DFT results

thermal ALD of Mo on Mo(110) from MoH2Cp2, then O2, then H2, doses: 10 Pa for 2 s then 100 Pa for 10 s then 100 Pa for 10 s, with 5 s purges
functional: a mean-field microkinetic model on optB88-vdW//rev-vdW-DF2 (worse than guessing on published processes)
remark: this model missed its lab check; the model has no sink for the precursor's carbon, so any that stays limits growth; no sign that the precursor is stable; saturation is unsure, as dense layers rebuild the surface
maximum ALD window temperature in a 50–400 °C scan: 400 °C

thermal Rh ALD on a Rh(111) substrate with RhCp(CO)2 as the precursor, O2 as the first co-reactant and NH3 as the second, doses: 10 Pa for 2 s then 100 Pa for 10 s then 100 Pa for 10 s, with 5 s purges
functional: a mean-field microkinetic model on RPBE//rev-vdW-DF2 (worse than guessing on published processes)
remark: this model missed its lab check; the model has no sink for the precursor's carbon, so any that stays limits growth; no sign that the precursor is stable; near this end, the outcome rests on a by-product's vapour pressure, which is very unsure
maximum ALD window temperature in a 50–400 °C scan: 400 °C

thermal ALD of RhSi on Si-terminated MnP-type RhSi(011) (axes b < a < c) from RhCp(CO)2, then SiH4, then H2, doses: 10 Pa for 2 s then 100 Pa for 10 s then 100 Pa for 10 s, with 5 s purges
functional: a mean-field microkinetic model on rev-vdW-DF2 (worse than guessing on published processes)
remark: this model missed its lab check; the model has no sink for the precursor's carbon, so any that stays limits growth; no sign that the precursor is stable; rests on which adsorbates are assumed to crowd each other; the precursor may go on decomposing, so the real window may end far lower; the film may be impure; the window has gaps
maximum ALD window temperature in a 50–400 °C scan: 400 °C

IrH(CO)4/H2O2 thermal ALD process for Ir on Ir(111), doses: 10 Pa for 2 s then 100 Pa for 10 s, with 5 s purges
functional: a mean-field microkinetic model on RPBE//rev-vdW-DF2 (worse than guessing on published processes)
remark: this model missed its lab check; the model has no sink for the precursor's carbon, so any that stays limits growth; no sign that the precursor is stable
maximum ALD window temperature in a 50–400 °C scan: 75 °C

thermal atomic layer deposition of ruthenium on Ru(0001) with RuCp(CO)2Me as the precursor and H2O as the co-reactant, doses: 10 Pa for 2 s then 100 Pa for 10 s, with 5 s purges
functional: a mean-field microkinetic model on RPBE//rev-vdW-DF2 (worse than guessing on published processes)
remark: this model missed its lab check; the model has no sink for the precursor's carbon, so any that stays limits growth; no sign that the precursor is stable
maximum ALD window temperature in a 50–400 °C scan: 400 °C